Mn2SrCl6 (space group P-31m) | r2SCAN+U+rVV10 | in-plane (ab) hole effective mass: 2.5 m_e
BiCu3O2(SeO3)2Cl (space group Pmmn) | r2SCAN+rVV10 | hole effective mass along [010]: 1.1 m_e | m*_h,a: 3.2 m_e | hole effective mass along c: 12 m_e
Fe2Ca3O5Cl2 (space group I4/mmm) | r2SCAN+U+rVV10 | in-plane (ab) hole effective mass: 0.72 m_e
CeUCl6 (space group P-6) | r2SCAN+U | hole effective mass along c: 6.1 m_e